formula  space group  method  second-order elastic constant C$_{44}$ [GPa]  Poisson's ratio (Voigt–Reuss–Hill average)  longitudinal sound velocity v$_{l}$ (polycrystalline) [km/s]  polycrystalline transverse sound velocity [km/s]  Debye temperature from elastic constants [K]
CuAuBa$_{2}$  P4/mmm  PET-MAD-S 1.6 (machine-learned potential)  17.71  0.237  2.681  1.574  165.8